Ir2CoGa4 in R-3m, Rh substituting for Ir, 1 in 8 / HSE03 / density of electronic states g(E) within roughly 0.4 eV on either side of the Fermi level: 0.418 states/eV per atom
CrPtNi3 in C2/m, (100) surface, 6.3 Å film / HISS (remark: doubtful: it includes the strain energy of another functional's geometry) / E_surf: 2.0 J/m²
(100) ordered PbSe0.4Te0.6 surface in #139, 6.7 Å thick / r²SCAN / WF: 4.3 eV
Y6PtIn2 in #189, Ge at the In position, 1 in every 6 substituted / HSE / density of electronic states g(E) within roughly 0.4 eV on either side of the Fermi level: 0.950 states/eV per atom
(11-20) WMo2CrN4 surface in #187, 7.0 Å thick / GGA-PBEsol / calculated energy gap: 0.0 eV
Zr2Sn3S7Se3 in #8 / HSE06+D3 / calculated energy gap: 1.6 eV
(11-20) YbHgSn surface in #186, 4.8 Å thick / r²SCAN (remark: doubtful: the cells may differ in a second way, such as a distortion that only some of them made, so their differences needn't come from the stated change) / density of electronic states g(E) within roughly 0.2 eV on either side of the Fermi level: 0.579 states/eV per atom
ordered AlAs0.5Sb0.5 in #12, Ge at the Sb position, 1 in every 18 substituted / HSE12s / density of electronic states g(E) within roughly 0.4 eV on either side of the Fermi level: 0.314 states/eV per atom
As2Te5 in #12, neutral As antisite on the Te site (2-fold site), 35-atom host supercell, Te-rich regime / MS-B86bl (remark: doubtful: it includes the strain energy of another functional's geometry) / E_form: 0.4 eV
Na2LiRhH6 in Fm-3m / mBEEF / formation energy: -0.4 eV per atom
Sr2ZrTiO6 in I4/m, (100) surface, 11.2 Å film / GGA-PBEsol / calculated minimum vertical band gap: 2.992 eV
ordered Bi2Mo0.5W0.5O6 in #5 / r²SCAN / average volume per atom: 14 Å3/atom